With DFT-r2SCAN, we obtain for Pt2AlSi (space group P21/m) a formation enthalpy of -0.89 eV per atom.
With PET-OMat-S (machine-learned potential), we obtain for tetragonal Au$_{4}$InSn$_{2}$Sb (space group I4/mmm) a formation enthalpy of -0.13 eV per atom.
With DFT (LDA), we obtain for tetragonal Ir$_{2}$CoAl$_{3}$ (space group P4/mmm) (remark: doubtful: it includes the strain energy of another functional's geometry) a formation enthalpy of -0.84 eV per atom.
Calculations on RbSrRhF6 (space group F-43m) with MS2 (remark: doubtful: it includes the strain energy of another functional's geometry) yield a formation enthalpy of -2.56 eV per atom.